First-principles data

one-shot HSE06 on r2SCAN+rVV10 orbitals and geometries run on slab model of the orthorhombic Pca21 ZrO2 (001) surface (free-standing, 8 cation layers), polar axis c, bare, faces named by its polarization as cut (remark: not checked against measurements; the film left that phase as it relaxed, and what it became depends on the search; the k-mesh can miss a band edge) finished: IE (positive polar face) = 8.12 eV, IE of the P⁻ face = 8.16 eV, E_ea (positively polarised face) = 3.00 eV, E_ea (negatively polarised face) = 3.04 eV, computed band gap (counting any surface states) = 5.13 eV
r2SCAN+rVV10//rev-vdW-DF2 run on TiCp(NH)Cl3 adsorbed on N/Ti-terminated TiN(100) (remark: the same calculation in rev-vdW-DF2 missed its lab check) finished: formation energy referenced to solid Ti and gas-phase CH4, HCl, NH3 and H2 = -2.03 eV
HSE06 on r2SCAN geometries run on interstitial Li solute atom in hydrogenated amorphous silicon carbonitride SiCN:H (39% H), charge 0, mean over cells (remark: not checked against measurements; the glass is a bond-switching model; charge or spin leaves the guest in some cells) finished: migration barrier over 10 Å from the lowest-energy site = 1.27 eV
r2SCAN+rVV10 run on AlMe2Cl adsorbed on amorphous SiO2 with 4.1 F per nm², coverage 0.69 per nm², intact (remark: one small patch, and a learned potential made the glass; the surface is metastable, as it has a lower form; at best metastable, as a reacted form is lower in r2SCAN+rVV10) finished: net charge of the adsorbed species by Bader partitioning = 0.05 e, adsorbate-induced shift of the vacuum level = 0.06 eV